## 3C-carborundum in F-43m, Pd$_\text{C}$, +2 charge state, excluding phonon scattering by free carriers
r²SCAN + T-matrix and Boltzmann transport results
remark: this method missed its lab check on dopants that give free carriers; the defect's scattering is probably a little low; may not be converged in the phonon mesh
threshold defect concentration (lowering the lattice thermal conductivity at 300 K by 10%): 4.6e+18 cm⁻³
threshold defect concentration (lowering the lattice thermal conductivity at 300 K by 50%): 6e+19 cm⁻³

## gallium monoarsenide, Bi$_\text{Ga}$, zero net charge
PBEsol (partly with r²SCAN force constants) + T-matrix and Boltzmann transport results
remark: the same calculation in r2SCAN missed its lab check; from a small supercell, whose images affect the defect strongly
threshold defect concentration (lowering the lattice thermal conductivity at 300 K by 10%): 3.1e+18 cm⁻³
threshold defect concentration (lowering the lattice thermal conductivity at 300 K by 50%): 7.6e+19 cm⁻³

## diamond (carbon), H$_\text{i}$, charge-neutral, 1 unpaired spin
PBEsol (partly with r²SCAN force constants) + T-matrix and Boltzmann transport results
remark: the same calculation in r2SCAN missed its lab check; leaves out scattering by the defect's spin or reorientation; from a small supercell, whose images affect the defect strongly
threshold defect concentration (lowering the lattice thermal conductivity at 300 K by 10%): 6.2e+18 cm⁻³
threshold defect concentration (lowering the lattice thermal conductivity at 300 K by 50%): 1.1e+20 cm⁻³

## monoclinic gallium sesquioxide, Li$_\text{Ga}$, Ga lattice site with tetrahedral coordination, defect charge -2, mean over crystal directions, ignoring scattering by mobile carriers
r²SCAN + T-matrix and Boltzmann transport results
remark: this method missed its lab check on dopants that give free carriers; the defect's scattering is probably a little low; the change in the bonds probably reaches beyond the atoms calculated
threshold defect concentration (lowering the lattice thermal conductivity at 300 K by 10%): 7.9e+19 cm⁻³

## aluminium nitride, H$_\text{i}$, q = -1, without phonon-carrier scattering, orientational average
PBEsol (partly with r²SCAN force constants) + T-matrix and Boltzmann transport results
remark: the same calculation in r2SCAN missed its lab check on dopants that give free carriers; the defect's scattering is probably a little low
threshold defect concentration (lowering the lattice thermal conductivity at 300 K by 10%): 3.2e+19 cm⁻³
threshold defect concentration (lowering the lattice thermal conductivity at 300 K by 50%): 4.4e+20 cm⁻³

## IGZO in R3m, Nb$_\text{Ga}$, orientationally averaged, ordered configuration, +2 charge state, without scattering by free carriers
r²SCAN + T-matrix and Boltzmann transport results
remark: this method missed its lab check on dopants that give free carriers; the defect's scattering is probably a little low; the real, disordered material conducts heat much less well
threshold defect concentration (lowering the lattice thermal conductivity at 300 K by 10%): 9e+19 cm⁻³

## bixbyite In2O3 in Ia-3, Hf on In's site, C2-symmetric In site, charge +1, no free-carrier scattering
PBEsol (partly with r²SCAN force constants) + T-matrix and Boltzmann transport results
remark: the same calculation in r2SCAN missed its lab check on dopants that give free carriers; the defect's scattering is probably a little low
threshold defect concentration (lowering the lattice thermal conductivity at 300 K by 10%): 2.5e+20 cm⁻³

## beta-Si3N4 in P63/m, La on Si's site, charge -1, La relaxed off the site, like an interstitial beside a vacancy, no free-carrier scattering, averaged over directions
HSE06 (partly with r²SCAN force constants) + T-matrix and Boltzmann transport results
remark: the same calculation in r2SCAN missed its lab check on dopants that give free carriers; the defect's scattering is probably a little low; this method makes the pure crystal's conductivity far too high; a defect's relative effect may be much too large
threshold defect concentration (lowering the lattice thermal conductivity at 300 K by 10%): 2e+18 cm⁻³
threshold defect concentration (lowering the lattice thermal conductivity at 300 K by 50%): 2.7e+19 cm⁻³

## corundum (aluminum(III) oxide), C$_\text{i}$, q = +4, without phonon-carrier scattering, orientational average
r²SCAN + T-matrix and Boltzmann transport results
remark: this method missed its lab check on dopants that give free carriers; the defect's scattering is probably a little low
threshold defect concentration (lowering the lattice thermal conductivity at 300 K by 10%): 2.5e+19 cm⁻³
threshold defect concentration (lowering the lattice thermal conductivity at 300 K by 50%): 4.6e+20 cm⁻³

## BN in F-43m, Ta on B's site, neutral, 2 unpaired electrons
r²SCAN + T-matrix and Boltzmann transport results
remark: this method missed its lab check; leaves out scattering by the defect's spin or reorientation
threshold defect concentration (lowering the lattice thermal conductivity at 300 K by 10%): 1.8e+18 cm⁻³
threshold defect concentration (lowering the lattice thermal conductivity at 300 K by 50%): 4.1e+19 cm⁻³